DFT results

r2SCAN+rVV10 on r2SCAN geometries predicts that one impact of a neutral 6.8 eV Xe atom on uncovered Pt(111) substrate (target at 0 K, bombarded at 30° to the normal, line of incidence 1.53 and 1.72 Å from two Pt atoms in the top surface plane, when the incident particle experiences the largest force) (remark: not checked against measurements; one trajectory, not a mean) has a potential energy U, with U = 0 for the slab at rest and the projectile infinitely far away of 2.63 eV.
r²SCAN gives one impact of a neutral 35 eV Ar atom on dimerized Si(100) (2×1) with a single Br chemisorbed on every dimer atom (incident along the normal, aimed at a point 0.1 Å from the highest Si atom, on a line that passes 0.77 Å from Br 2.1 Å above the top and 0.10 Å from Si at the top, slab at 0 K, at the moment of the greatest force on the projectile) (remark: not checked against measurements; one trajectory, not a mean) a potential energy U, with U = 0 for the slab at rest and the projectile infinitely far away of 19.35 eV.